DFT results

MoN [Pnma] by MS1 -> mean density of states in a window of roughly ±0.2 eV centred on E<sub>F</sub> 0.372 states/eV per atom, structural energy difference relative to the P63/mmc form -15.96 meV per atom
Ta<sub>3</sub>Ag<sub>2</sub> [I4/mmm, #139] by r²SCAN -> mean density of states in a window of roughly ±0.2 eV centred on E<sub>F</sub> 0.574 states/eV per atom